First-principles data

Compound  Symmetry  Functional  Result
orthorhombic TiGeSe$_{3}$  Pnma  r2SCAN+D4  volumetric mass density 4.94 g/cc; ΔE vs. competing phases 4 meV/atom
rhombohedral NiMgSb  R$\bar{3}$m  r2SCAN+rVV10  magnetic moment 0.00 Bohr magnetons per atom
monoclinic NbOCl$_{2}$  C2  PBE  calculated minimum direct band gap 1.01 eV
cubic IrOsYSi  F$\bar{4}$3m  r2SCAN+rVV10  average volume per atom 15.8 Å^3/atom
trigonal Sc$_{3}$Zn$_{6}$Li$_{5}$S$_{13}$  P3m1  r2SCAN  magnetic moment 0.00 Bohr magnetons per atom
cubic Tc$_{2}$ZrTe  Fm$\bar{3}$m  r2SCAN+rVV10  heat of formation -0.23 eV per atom
monoclinic Pt$_{5}$Sc$_{2}$NpLu$_{2}$  P2$_{1}$/m  r2SCAN  volumetric mass density 13.50 g/cc; ΔE vs. competing phases 14 meV/atom; cohesive energy E$_{c}$ 6.23 eV per atom; N(E$_{F}$) 0.55 per eV per atom
Pd3Tl2Se2  R-3m  PBE  magnetic moment 0.00 Bohr magnetons per atom
monoclinic Cs$_{2}$GeIF$_{5}$  P2  r2SCANh  average volume per atom 28.2 Å^3/atom
tetragonal Ni$_{2}$NbLiSb$_{2}$  I$\bar{4}$2d  r2SCAN  calculated E$_{gap}$ 0.52 eV
triclinic H$_{2}$Br$_{3}$  P$\bar{1}$  r2SCAN+rVV10  magnetic moment 0.00 Bohr magnetons per atom
rhombohedral ScFeZn$_{4}$O$_{7}$  R3m  r2SCAN+U  largest atom-resolved magnetic moment 3.75 μB; J$_{s}$ 0.00 T; energy of the lowest non-ferromagnetic order relative to the ferromagnetic state -243 meV per magnetic atom